Calculated properties

ordered HfS₁.₅Se₀.₅, sheet
functional: HSE06@PBE
electron affinity χ: 4.73 eV

ordered Cd₀.₅Hg₀.₅Te [P3m1], P3m1 site ordering, fraction of unlike pairs = 12%
functional: SCAN
remark: doubtful: it includes the strain energy of another functional's geometry
E − E(P3m1 order, 38% unlike pairs): -1.881 meV per atom

CuSn₄ [Ccce], +3% (010) biaxial strain
functional: DFT-PBE
remark: doubtful
D(E) averaged from about 0.2 eV below to about 0.2 eV above EF: 0.473 states/eV per atom

KNiF₃ [P4/mmm], under 1.5 GPa pressure
functional: rSCAN
maximum site-projected spin moment: 1.760 Bohr magnetons
experiment: KNiF3 (perovskite, Pm-3m) at ambient pressure: ordered moment 1.9 μB (for Ni, neutron diffraction)

ordered LiCaAs₀.₅Sb₀.₅ [P4mm]
functional: GW (G0W0@PBEsol)
computed Eg: 1.59 eV

TiSi₂O₆ [C222], uniaxially strained by -2.4% along [010]
functional: DFT-PBE
lattice parameter a: 5.194 Å
unit-cell edge length b: 9.267 Å
c-axis length: 5.930 Å
crystal density: 2.327 g/cm3
mean NN distance: 1.648 Å
minimum first-shell coordination distance d_min of Ti: 1.810 Å

ordered Cd₀.₂₅Mg₀.₂₅Zn₀.₅Se [P4̄2m], +0.8% (110) biaxial strain
functional: SCAN
electron effective mass: 0.13 m₀

fluorite-type LaH₂, +1.5% strain along the [001] axis, no transverse cell relaxation
functional: DFT-PBEsol
softest optical mode frequency at q = 0 (negative if unstable): 821.5 1/cm

Ge₅Si₇ [P3m1], uniaxially strained by -2% along [11̄00]
functional: DFT-HSE06
computed Eg: 0.43 eV

MnFeNi2P2 [Pmn21]
functional: PET-OMat-S (machine-learned potential)
remark: without LO-TO splitting
highest phonon wavenumber at q = 0 (without LO–TO splitting): 420 1/cm

GeInSbTe₄, sheet, lattice fixed to that of GeBiSbTe₄
functional: DFT-PBEsol
mean NN distance: 2.922 Å
thickness between the outermost atoms: 10.57 Å
average of the 6 shortest interatomic distances from the In site: 2.994 Å

TiN
functional: LAK
elastic constant C44: 164.1 GPa
experiment: C44 163 GPa (cubic)

TiSiO₄ [P4̄2₁m]
functional: MACE-MPA-0 (machine-learned potential)
formation energy: -2.93 eV/atom

ordered In₀.₂₅Al₀.₇₅P [R3m], -0.75% (101̄0) biaxial strain
functional: DFT-PBE
computed minimum vertical band gap: 1.896 eV

CdSiBi2 [P3m1]
functional: DFT (LDA)
softest optical mode frequency at q = 0 (negative if unstable): 20.69 1/cm

VHfTa₂Si₂ [Amm2], under 6 GPa pressure
functional: DFT-r2SCAN
lattice parameter a: 4.396 Å
unit-cell edge length b: 3.496 Å
c-axis length: 12.16 Å
crystal density: 11.50 g/cm3
mean NN distance: 2.558 Å

kyawthuite (BiSbO₄) [C2/c], +2% (001) biaxial strain
functional: HSE06@PBE
remark: doubtful: the k-points may have missed a band edge, or a crossing of bands
computed minimum vertical band gap: 4.197 eV

Y2ReO5 [P4/n]
functional: r2SCAN+D3(BJ)
volume per atom: 12.5 Å^3/atom

YGa7N8 [Cmmm]
functional: DFT-PBE
remark: doubtful: it includes the strain energy of another functional's geometry
formation energy: -0.35 eV/atom

BiSbSe3, sheet
functional: DFT-PBE
computed Eg: 0.61 eV

SiS₂ [P4₂/nmc]
functional: PET-MAD-S 1.6+D3(BJ) (machine-learned potential)
softest optical mode frequency at q = 0 (negative if unstable): 45.14 1/cm

ordered Mg₀.₅Cd₀.₅WO₄ [P2]
functional: DFT-PBE
computed Eg: 3.13 eV

tetragonal PbTiO3 [P4mm]
functional: DFT-PBE
remark: doubtful: it relaxed to a cell whose proportions differ from the given one's by over 8%
formation energy: -2.30 eV/atom
experiment: formation enthalpy -286.5 kcal/mol (distorted CaTiO3 type, 298 K)

PtPdSi₂ [Pmc2₁], uniaxially strained by -2% along [001]
functional: rev-vdW-DF2
volume per atom: 15.1 Å^3/atom